1. CuIn3P2S2 (P-4m2): r²SCAN shear modulus 30 GPa, elastic modulus (E) 78 GPa
2. Eu3IrC4 (C2/m): r2SCAN+rVV10 bulk modulus B_0 77 GPa
3. (101)-oriented NaLi5Ni6Sn6 surface (P21/m), spin-restricted: r²SCAN surface energy 0.72 J/m2
4. (010)-oriented BiCuMg2W4O16 surface (P2/c), slab: large: the study of adsorption in HSE06+D4 (starting from r2SCAN's structures) ΔE_ads(CO) at the HSE06-D4 level -0.56 eV
5. Cs2Ge2Se5 (P-43m): HSE06 with spin-orbit coupling HSE06+SOC band gap indirectness (E_dir − E_g) 0.00 eV
6. GaZrTaO6 (P321): r²SCAN average surface energy γ_avg of the Wulff particle 1.40 J/m2, Wulff shape flatness 1, crystal elongation from the Wulff construction 1.18, particle sphericity from the Wulff construction 0.96, energy of formation for a particle 5 nanometres in size -2.875 eV/atom
7. calcium wolframate (P2/c): r²SCAN ΔH_f -2.85 eV/atom; vs experiment: CaWO4 (I41/a): formation enthalpy -392.5 kcal/mol, or -2.837 eV/atom (298 K)
8. CsSc3Os2Sn (I4/mmm): r²SCAN V/N 25.2 Å^3/atom
9. TaWB2 (P21/m): r²SCAN shear modulus 216 GPa, elastic modulus (E) 532 GPa
10. magnesium aluminium oxide spinel (Fd-3m): HSE06 ε_s 8.0; vs experiment: static permittivity 8.4 (spinel)
11. Ni2GaSi (P4/mmm): r²SCAN magnetic moment 0.00 μ_B/atom
12. orthorhombic La2TiO5: evGW0 calculated VBM–CBM gap 6.18 eV
13. Sr7BeMn16F48 (Cm): HSE06 V/N 15.4 Å^3/atom
14. Al2Te2Se (Imm2): r2SCAN+rVV10 V/N 29.9 Å^3/atom
15. Mg4ThN4 (I4/m): r²SCAN magnetic moment 0.00 μ_B/atom
16. InZr2N2 (R3m): r²SCAN V/N 15.4 Å^3/atom